DFT results

reaction SiCl* → Cl* + Si* on Si-terminated NbSi2(10-12) precovered with 3.9 N per nm², 1.53 nm² of surface per periodic cell | harmonic transition-state theory on RPBE//rev-vdW-DF2 (remark: the surface itself rearranges; the layer rearranges into a lower form than its reference; the layer has a lower arrangement that the search missed; the search may have missed a lower arrangement of the layer) | log10 of the reverse reaction rate per site in s⁻¹ at unit coverages and 300 °C 8.7
reaction AlH(hfac)* → AlH* + hfac* on Al/Cu-terminated θ-CuAl2(101), hfac: hexafluoroacetylacetonate | harmonic transition-state theory on rev-vdW-DF2 (remark: this method missed its lab check on barriers; the surface itself rearranges; the saddle has no imaginary mode on a rigid slab) | log10 of the reverse reaction rate per site in s⁻¹ at unit coverages and 300 °C 8.6